Within DFT-HSE06, the Li_Zn-F_O complex in monoclinic indium gallium zinc oxide InGaZnO4 [P2/m] (Ga and Zn ordered in rows, charge +2, spin 1, on the O site with 3 In and 1 Zn at a mean 2.12 Å, about C1 symmetry, nucleus: In with 6 O at 2.14 to 2.23 Å, 4.56 Å from the atom with the most spin) is found to have a ¹¹⁵In nuclear quadrupole coupling constant of 160 MHz, a η_EFG of 0.86, an integrated spin magnetization in the atom's Voronoi volume of -0.001 electrons, a site-projected net spin of s character (PAW sphere) of -0.001 electrons and an atomic d spin population ρ_d (PAW sphere) of 0.001 electrons.

N_i in cubic In2O3 (charge +1, spin 1, about C1 symmetry, nucleus: In with 6 O at 2.07 to 2.25 Å, 2.94 Å from the atom with the most spin) was studied in PBEsol on HSE06 geometries, where its ¹¹⁵In nuclear quadrupole coupling constant equals 243 MHz and its integrated spin magnetization in the atom's Voronoi volume equals 0.014 electrons.